* beta-Cr2N (P-31m): GGA-PBE calculated VBM–CBM gap 0.0 eV [experiment: band gap = 0 eV (metallic, no gap)]
* cubic LaMn (Pm3̄m): r²SCAN formation energy from the elements 0.1 eV per atom
* monoclinic LiGe₂N₃ (Cc): r²SCAN ion-clamped dielectric constant (r²SCAN) 4.92
* monoclinic Al₃BO₆ (P2₁): r²SCAN total magnetic moment per atom 0.0 Bohr magnetons per atom
* monoclinic Tl₂CdSnSe₄ (C2/c): r2SCAN+rVV10 total magnetic moment per atom 0.0 Bohr magnetons per atom
* BaZnAsH (P4/nmm): r²SCAN formation energy from the elements -0.8 eV per atom
* trigonal Li₂ZnO₂ (P3̄m1): r²SCAN cell volume per atom 9 Å3/atom
* monoclinic LaScIrO₆ (C2/m): r²SCAN ρ 6.35 g/cm3, formation energy ΔE_cp relative to the most competing phases 24 meV per atom, cohesion energy 6.01 eV per atom